Computed values

| Crystal | Symmetry | Case | Functional | Remark | VBM depth below vacuum [eV] | experimental value |
|---|---|---|---|---|---|---|
| ordered YSc0.5In0.5N2 | C2/m, no. 12 | (010) slab, 6.7 Å film | HSE03 | - | 4.04 | - |
| Ga2Te3 | Cc, no. 9 | (010) slab, 14.2 Å film | LDA | - | 5.08 | - |
| ordered Mg0.25Zn0.75O | R3m, no. 160 | (11-20) slab, 6.4 Å film | PBE | - | 5.69 | - |
| In2GaSb2As | Cm, no. 8 | (010) slab, 9.0 Å film | PBEsol | - | 4.64 | - |
| ordered Mg0.5Cd0.5Se | I-42d, no. 122 | (110) slab, 8.5 Å film | PBE | - | 6.07 | - |
| InGa2Sb3 | I-4m2 | (100) surface, 6.6 Å film | r2SCAN | - | 4.72 | - |
| WSeS | C2/m, no. 12 | two-dimensional structure, 1 layer | r2SCAN+D3(BJ) | - | 5.57 | - |
| HgZnS2 | R3m | (11-20) surface, 7.9 Å film | AM05 | - | 5.74 | - |
| 2H-AlP | - | (10-10) slab, 10.0 Å film | HSE06@PBE | - | 6.19 | - |
| Bi2InSbTe6 | Cm, no. 8 | two-dimensional structure, 2 layers | r2SCAN+D3(BJ) | doubtful | 5.04 | - |
| BaZnF4 | Cmc2_1, no. 36 | (110) slab, 4.0 Å film | RPBE | - | 6.62 | - |
| HfZrSeS3O2 | - | sheet, under -2% of biaxial strain in its plane | RPBE | doubtful | 4.97 | - |
| Ga5N2P2As | R3m | (11-20) surface, 3.6 Å film | PBE | - | 5.65 | - |
| TiSnS4 | Imma, no. 74 | (110) slab, 7.5 Å film | PBEsol | - | 6.10 | - |
| ordered AlSe0.5S0.5 | - | two-dimensional structure | r2SCAN | - | 6.20 | - |
| Sb2Se2Te | R-3m, no. 166 | two-dimensional structure, 1 layer | HSE06 | - | 5.79 | - |
| Al3PAsSb | Cm | (010) surface, 6.1 Å film | HSE06@PBE | - | 5.66 | - |
| AlH3 | R-3c | (11-20) surface, 6.7 Å film | PBE0@PBE | - | 7.57 | - |
| C-type Lu2Si2O7 | - | (110) slab, 5.3 Å film | PBEsol | - | 6.43 | - |
| ordered Hg0.5Zn0.5S0.5Se0.5 | P3m1, no. 156 | (11-20) slab, 10.1 Å film | rSCAN | - | 5.93 | - |
| ZB GaAs | - | (110) slab, 4.0 Å film | PBEsol+D3 | - | 5.08 | ionisation energy = 5.47 eV ((110) face, 300 K, photoelectric threshold) |
| Na2ClF | P4/mmm, no. 123 | (110) slab, 13.3 Å film | PBE | - | 6.70 | - |
| CSi3 | Fmm2 | (100) surface, 6.8 Å film | PBE | - | 4.94 | - |
| PbZnS2 | Cm, no. 8 | (010) slab, 3.7 Å film | PBEsol | - | 5.55 | - |